Computed values

According to r2SCAN, rhombohedral NbSb₁₃Te₂₁ in R3 has a largest atomic spin magnetic moment of 1.538 μ_B.
At the r2SCAN level, RbCuMnTe2 in F222 shows a largest atomic spin magnetic moment of 4.313 μ_B.